InRuLa(10-10) surface (P-62m, no. 189), 6.4 Å thin film
functional: HSE06
electronic DOS in a window of about ±0.2 eV centered on the Fermi energy: 0.298 states/eV per atom

ordered Hf₀.₅Ti₀.₅Te₂ (P2/m, no. 10), 2D sheet, thickness of 3 layers
functional: r2SCAN
electronic DOS in a window of about ±0.2 eV centered on the Fermi energy: 0.274 states/eV per atom